Calculated properties

PET-MAD-S 1.6 (machine-learned potential) predicts that BiRbK2Cl6 [Fm-3m, #225] has a volume per atom of 37.8 Å3/atom.